Calculated properties

formula & symmetry & case & theory & result \\
\hline
Zr4ZnInN2 & P-6m2 & on the lattice of Ti4ZnInN2 & r2SCAN meta-GGA & density of states within about 0.2 eV of the Fermi energy 0.347 states/eV per atom \\
diamond-cubic Ge & Fd-3m & - & HSE06 hybrid DFT & theoretical E_g 0.87 eV \\